Calculated properties

When the 119Sn Mössbauer parameters of Cl12Na3Sn4 (Im-3, No. 204) is calculated with r2SCAN+rVV10, the Sn isomer shift δ (vs. CaSnO3 or SnO2) is 3.92 mm/s, the ΔEQ(Sn) is -0.15 mm/s, the main component Vzz of the EFG tensor at Sn is 1.79 ×10²¹ V/m² and the EFG asymmetry parameter η at the Sn site is 0.00.
When the 119Sn Mössbauer parameters of MnPt6Sn (P4/mmm, No. 123) is calculated with DFT (r2SCAN), the Sn isomer shift δ (vs. CaSnO3 or SnO2) is 1.41 mm/s, the ΔEQ(Sn) is -0.10 mm/s, the main component Vzz of the EFG tensor at Sn is 1.23 ×10²¹ V/m² and the EFG asymmetry parameter η at the Sn site is 0.00.